DFT results

[GW (G0W0 from PBE)] h-magnesia (P63/mmc): theoretical direct gap Eg,dir = 5.812 eV; vs measured: MgO (rock-salt, Fm-3m): band gap = 8.0 eV (approximate value)
[rVV10] ZnGeO2 (P4/nmm): mass per unit volume = 4.582 g/cc, mean distance to the closest neighbouring atom = 2.082 angstrom, lattice constant a = 3.878 angstrom, lattice parameter c = 8.193 angstrom, mean bond length between the Zn site and its 4 nearest neighbours = 2.012 angstrom